DFT results

With DFT-HSE06, we obtain for a N substitutional on O in rhombohedral LaAlO3 (in its lowest form at each charge) (remark: rough, as the host's stress is far from linear; not checked against measurements) a shift per unit pressure of the (0/-1) defect level measured from the valence band edge, ET − EV of 3 meV/GPa and a pressure dependence of the (0/-1) level depth below EC, d(EC − ET)/dP of -12 meV/GPa. With DD-r2SCAN, we obtain for a K interstitial in α-quartz SiO2 (space group P3_221) (in its lowest form at each charge) (remark: a doubtful state; depends on the cell's size; not checked against measurements) a shift per unit pressure of the (+1/-1) defect level measured from the valence band edge, ET − EV of 88 meV/GPa and a pressure dependence of the (+1/-1) level depth below EC, d(EC − ET)/dP of 41 meV/GPa.